Simulation summary

formula; space group; case; method; remark; substitution energy [eV]
Ti3NiGe2Si2; Pm; Mo-for-Ti substitution (Mo_Ti) (6-fold site), on 1 of 12 sublattice sites; PET-MAD-S 1.6 (machine-learned potential); -; 0.83
hexagonal GeSb4Te7; P-3m1; Ir substituting for Ge, 1 in 4; PET-OMat-S (machine-learned potential); doubtful: it includes the strain energy of another functional's geometry; 0.76
Ti3AgCu4; Pmm2; In substituting for Ag, 1 in 4; DFT-PBEsol; -; -0.13
NaLaOsH6; F-43m; Ca-for-Na substitution (Ca_Na), on 1 of 8 sublattice sites; DFT-r2SCAN; -; -0.08
TiMn2Pt; P4/mmm; Zr substituting for Ti, 1 in 8; DFT-r2SCAN; -; 0.17
stannite Cu2CdSnSe4; -; Ge-for-Sn substitution (Ge_Sn), on 1 of 4 sublattice sites; PET-OMAD-S (machine-learned potential); -; 0.23
B20 PtAl; P213; Pd substituting for Al, 1 in 16; DFT-PBEsol; -; 2.21
MgY2Te4; I41/amd; Bi substituting for Te, 1 in 16; vdW-DF-C09; doubtful: it includes the strain energy of another functional's geometry; 2.34
Cu2ZnSnS4; I-4; Hf-for-Zn substitution (Hf_Zn), on 1 of 5 sublattice sites; DFT-HSE06; doubtful: it includes the strain energy of another functional's geometry; 0.67
TiCuAl; Amm2; Li-for-Cu substitution (Li_Cu) (site 2 of 3), on 1 of 12 sublattice sites; DFT-HSE06; doubtful: it includes the strain energy of another functional's geometry; 0.84
orthorhombic perovskite ZnGeO3; -; Pd-for-Ge substitution (Pd_Ge), on 1 of 8 sublattice sites; DFT (LDA); doubtful: it includes the strain energy of another functional's geometry; 3.73
Cs2CaCl2I2; I4/mmm; Se-for-I substitution (Se_I), on 1 of 10 sublattice sites; PBEsol+D3(BJ); doubtful: it includes the strain energy of another functional's geometry; 3.04
Ca5Ir3O12; P-62m; Pb-for-Ir substitution (Pb_Ir), on 1 of 6 sublattice sites; DFT-r2SCAN; doubtful; 0.23
HfMoFe4; F-43m; Zr-for-Hf substitution (Zr_Hf), on 1 of 4 sublattice sites; DFT-PBEsol; -; 0.21
RbKBrI; P4/mmm; S substituting for I, 1 in 8; DFT-r2SCAN; -; 2.55
Fe9PtNi2; P4/mmm; Al substituting for Fe (next to 8 Fe), 1 in 18; PET-OMat-S (machine-learned potential); -; -0.93